Computed values

With BEEF-vdW on rescaled rev-vdW-DF2 geometries, we obtain for substitutional N at a lattice site 1.9 Å below the ferromagnetic Co(0001) surface (N shifts off the site during geometry optimization) (remark: the same calculation in rev-vdW-DF2 missed its lab check on pure metals) a reaction energy for substituting N for Co, consuming NH₃(g) and releasing 3/2 H₂(g) and ferromagnetic Co(s) of 3.06 eV and an impurity segregation energy, E(this site) − E(same site type 4.0 Å deep) of 0.05 eV.
Calculations on the MnP-type RhSi(011) slab in which one Rh atom 0.8 Å below the Si-terminated surface is replaced by Ti (lattice constants ordered b < a < c) with rev-vdW-DF2 (remark: this method missed its lab check on pure metals) yield a formation energy of substitutional Ti on the Rh site (referenced to the elemental solids) of 1.06 eV and an impurity segregation energy, E(this site) − E(same site type 3.3 Å deep) of 0.26 eV.
Calculations on N in place of one Rh atom in the top plane of the Rh(111) surface (N relaxes off the site) with r²SCAN+rVV10 on rescaled rev-vdW-DF2 geometries (remark: the same calculation in rev-vdW-DF2 missed its lab check on pure metals; the slab may have a lower magnetic state; metastable, as the impurity lies lower away from the site) yield a ΔE_sub (N from NH₃(g) − 3/2 H₂(g), Rh to Rh(s)) of 2.26 eV and an impurity segregation energy, E(this site) − E(same site type 4.3 Å deep) of -1.64 eV.
Calculations on substitutional B on one Si site 5.3 Å below the Si-terminated ZrSi₂(021) surface (axes c < a < b) with r²SCAN+rVV10 on rescaled rev-vdW-DF2 geometries (remark: the same calculation in rev-vdW-DF2 missed its lab check on pure metals) yield a ΔE_sub (B from BH₃(g) − 3/2 H₂(g), Si to Si(s)) of 0.90 eV.
Calculations on Al-terminated RuAl(100) with one Al atom in the surface plane replaced by S with r²SCAN+rVV10 on rescaled rev-vdW-DF2 geometries (remark: the same calculation in rev-vdW-DF2 missed its lab check on pure metals) yield an E_sub (S from H₂S(g) − H₂(g), Al to Al(s)) of 0.10 eV and an impurity segregation energy, E(this site) − E(same site type 5.8 Å deep) of -1.42 eV.
Calculations on substitutional Si on one Al site 1.1 Å below the Al-terminated Al₃Ta(110) surface with rev-vdW-DF2 (remark: this method missed its lab check on pure metals) yield a formation energy of substitutional Si on the Al site (referenced to the elemental solids) of 0.13 eV and an impurity segregation energy, E(this site) − E(same site type 4.0 Å deep) of 0.01 eV.
With RPBE on rescaled rev-vdW-DF2 geometries, we obtain for Ta in place of one Ni atom 4.2 Å below the Al/Ni-terminated NiAl(110) surface (remark: the same calculation in rev-vdW-DF2 missed its lab check on pure metals) an E_f(Ta_Ni) vs. solid Ta and FM bulk Ni of 2.45 eV.
Calculations on substitutional N at a lattice site 2.3 Å below the stepped Mo(321) surface (N shifts off the site during geometry optimization) with rev-vdW-DF2 (remark: this method missed its lab check on pure metals; a host atom moved far off its site) yield a ΔE_sub (N from NH₃(g) − 3/2 H₂(g), Mo to Mo(s)) of 1.03 eV and an impurity segregation energy, E(this site) − E(same site type 4.0 Å deep) of -1.18 eV.
Calculations on O_Cu in Cu(111) (site depth 4.1 Å) (O shifts off the site during geometry optimization) with RPBE on rescaled rev-vdW-DF2 geometries (remark: the same calculation in rev-vdW-DF2 missed its lab check on pure metals) yield an E_sub (O from H₂O(g) − H₂(g), Cu to Cu(s)) of 2.89 eV.
With rev-vdW-DF2, we obtain for Cl in place of one Si atom 0.6 Å below the Si-terminated C54-TiSi2(111) surface (axes a < b < c, Cl relaxes off the site) (remark: this method missed its lab check on pure metals; the clean surface is partly reconstructed) an energy to replace one silicon atom with chlorine, referred to gaseous HCl less half a molecule of H₂ and to solid silicon of -0.79 eV and an impurity segregation energy, E(this site) − E(same site type 4.4 Å deep) of -2.71 eV.
With rev-vdW-DF2, we obtain for the Ir(100) slab with a single I-for-Ir substitution at 1.8 Å depth (I relaxes off the site) (remark: this method missed its lab check on pure metals; the real surface reconstructs, unlike this one; metastable, as the impurity lies over 1 eV lower away from the site) an energy to replace one iridium atom with iodine, referred to gaseous HI less half a molecule of H₂ and to solid iridium of 3.63 eV and an impurity segregation energy, E(this site) − E(same site type 3.8 Å deep) of -0.72 eV.
With rev-vdW-DF2, we obtain for Sn in place of one Ni atom 0.3 Å below the Ni/Si-terminated NiSi(111) surface (axes b < a < c, Sn relaxes off the site) (remark: this method missed its lab check on pure metals; metastable, as the impurity lies lower away from the site) a substitution energy (Sn taken from solid α-Sn, Ni returned to ferromagnetic solid Ni) of 0.76 eV.